Computed values

At the HSE06 level, the Be_Si–Ga_Si complex in 4H-silicon carbide (4H polytype, charge 0, spin 1/2, on the hexagonal site of Si and the hexagonal site of Si, about C1 symmetry, nucleus: Be with 3 C at 1.78 to 1.89 Å, part of the defect, 1.89 Å from the atom with the most spin) (remark: not fully relaxed; probably depends on the cell's size) shows a principal ⁹Be hyperfine coupling smallest in magnitude of -0.66 MHz, an intermediate-magnitude principal ⁹Be hyperfine value of 2.13 MHz and a ⁹Be hyperfine eigenvalue with the largest magnitude of 2.60 MHz.